Computed values

- Mn4O7F in P21: HSE06 hybrid DFT maximum absolute site-projected moment within Mn spheres 3.19 μB, maximum absolute site-projected moment within O spheres 0.12 μB
- HfNi5As in P4/mmm: r2SCAN meta-GGA reflectivity (450 nm) 55 %, reflectivity (550 nm) 60 %, reflectivity (633 nm) 59 %, reflectivity (650 nm) 58 %
- PdSe2Br2 in C2/m: HSE06 hybrid DFT calculated band gap 0.37 eV
- MoN2F5 in Immm: HSE06 hybrid DFT calculated band gap 1.98 eV
- C20H24CuN18O8 in P-1: r2SCAN+rVV10 average volume per atom 9.6 Å3/atom
- Sc2Ta4Al3C3 in C2/c: r2SCAN meta-GGA average net Bader charge per Sc atom 1.60 e, average net Bader charge per Ta atom 1.06 e, average net Bader charge per Al atom -0.47 e, average net Bader charge per C atom -2.01 e
- Y6Ag5Al in Cmmm: r2SCAN meta-GGA width of the energy range where the principal components of Re ε differ in sign 0.00 eV, mean imaginary part of the interband dielectric function from 800 to 2500 nm 32
- ZrTi4Ir5 in P4/mmm: r2SCAN meta-GGA average net Bader charge per Zr atom 1.49 e, average net Bader charge per Ti atom 1.56 e, average net Bader charge per Ir atom -1.55 e
- Mg2Co3 in C2/m: r2SCAN meta-GGA calculated band gap 0.00 eV
- C10H6ClNO in P21/c: r2SCAN+rVV10 calculated Eg^dir 2.60 eV
- V2CrSi in Ama2: r2SCAN meta-GGA average volume per atom 12.2 Å3/atom
- AmNbO4 in P2/c: r2SCAN meta-GGA density-of-states mass of conduction electrons 9.6 m0, effective conduction band density of states (300 K) 7.5e+20 per cm³, separation between the lowest conduction band and the next one of the same spin 1.17 eV, hole effective mass 27 m0, valence band DOS mass 29 m0, effective density of states for holes at room temperature 4e+21 per cm³
- Sr2RhCu in R3m: r2SCAN+rVV10 stiffness coefficient c11 76.0 GPa, stiffness coefficient c12 30.0 GPa, stiffness coefficient c13 9.5 GPa, stiffness coefficient c33 36.8 GPa, stiffness coefficient c44 4.7 GPa, stiffness coefficient c14 2.2 GPa
- Li2BaP2O7 in C2/c: r2SCAN meta-GGA density-of-states mass of conduction electrons 0.53 m0, effective conduction band density of states (300 K) 9.7e+18 per cm³, energy separation to the next conduction band 0.48 eV, hole effective mass 7.4 m0, valence band DOS mass 9.8 m0, effective density of states for holes at room temperature 7.7e+20 per cm³
- TiNi2Pd in P4/mmm: r2SCAN meta-GGA principal EFG component Vzz at the Ti site 0.02 ×10²¹ V/m², principal EFG component Vzz at the Ni site -3.66 ×10²¹ V/m², quadrupole asymmetry parameter for nickel 0.63, magnitude of the Ni quadrupole coupling constant 14.3 MHz, highest NQR transition frequency for Ni 7.62 MHz, principal EFG component Vzz at the Pd site -7.05 ×10²¹ V/m²
- TlCrRuO6 in P312: r2SCAN meta-GGA net magnetization 0.00 Bohr magnetons per atom
- ZrCo4B4 in P42/n: r2SCAN meta-GGA net magnetization 0.00 Bohr magnetons per atom
- Ba8P4OF2 in I4/mmm: r2SCAN+rVV10 ab-plane hole mass 0.43 m0, hole eff. mass (c direction) 2.5 m0
- Cs2Ce2PaS6 in C2/m: r2SCAN+rVV10 electron band mass 12.00 m0
- Ra2YCr3O8 in P4/mmm: r2SCAN+U net magnetization 0.24 Bohr magnetons per atom
- Sr3BiAs in P21/c: r2SCAN+rVV10 energy separation between the two highest valence bands 0.04 eV
- Sr3Ir2Sn2 in Pbcm: r2SCAN meta-GGA partial DOS of Sr 4d states at EF per eV and Sr atom 0.21, partial DOS of Ir 5d states at EF per eV and Ir atom 0.43, partial DOS of Sn 5s states at EF per eV and Sn atom 0.012, partial DOS of Sn 5p states at EF per eV and Sn atom 0.45
- PtAuSb in C2/m: r2SCAN meta-GGA real dielectric function ε1(633 nm) -14, Im(ε) at 633 nm 21
- Cs3Ca2At2Br5 in I4/mmm: r2SCAN+rVV10 ab-plane hole mass 2.0 m0
- Mn22FeC6 in Fm-3m: r2SCAN meta-GGA average volume per atom 10.6 Å3/atom
- CaSn(OH)2Br2 in P3m1: r2SCAN shifted to the HSE06 gap refractive index in the long-wavelength limit 2.04, electronic part of the relative permittivity (εel) 4.14, refractive index at a wavelength of 589 nm 2.12, Δn (long-wavelength limit) 0.072, birefringence (λ = 589 nm) 0.082, Abbe number 16
- Ta3AuN in Cmcm: r2SCAN meta-GGA average volume per atom 15.0 Å3/atom
- MnGa2MoO6 in C2/c: r2SCAN+U largest sphere-integrated spin magnetic moment 4.23 μB
- Li2PbSiSe2S2 in C2: r2SCAN shifted to the HSE06 gap with spin–orbit coupling refractive index in the long-wavelength limit 2.68, electronic part of the relative permittivity (εel) 7.17, refractive index at a wavelength of 589 nm 3.20, Δn (long-wavelength limit) 0.143, birefringence (λ = 589 nm) 0.452, direct optical absorption onset E_onset at 1 μm⁻¹ 1.97 eV
- Ti2Pt2Cu2InAl in P-4m2: r2SCAN meta-GGA closest Pt–Al contact distance 2.62 Å, closest Ti–Cu contact distance 2.62 Å, closest Ti–Pt contact distance 2.62 Å, closest Cu–In contact distance 2.77 Å
- RbRu(NH3)6(ClO4)2Cl2 in R-3: r2SCAN+rVV10 average volume per atom 10.2 Å3/atom
- MoMn5Co6 in Immm: r2SCAN meta-GGA net magnetization 1.88 T, electron spin polarisation at εF 76 %